DFT results

| Compound | Symmetry | Functional | Mean atomic volume [Å³ per atom] |
|---|---|---|---|
| monoclinic ZnBr3 | C2 | DFT-PBEsol | 32.3 |